Q: What does PBEsol on rescaled r2SCAN geometries give for the B-H pair (interstitial B and interstitial H) in Ru in P63/mmc (96-site supercell, 3.49 Å apart, sharing 1 host neighbour, B beside 6 Ru, H beside 6 Ru) (remark: not checked against measurements)?
A: The E_bind (> 0 attractive, < 0 repulsive) is -0.039 eV.

Q: What does r²SCAN give for the Ru_Mo–Cl_Mo defect pair in Mo in Im-3m (108-site supercell, 4.76 Å apart on lattice sites 4.46 Å apart, no shared host neighbours) (remark: this method missed its lab check on indium's pairs in Cu and Ag)?
A: The E_bind (> 0 attractive, < 0 repulsive) is 0.042 eV.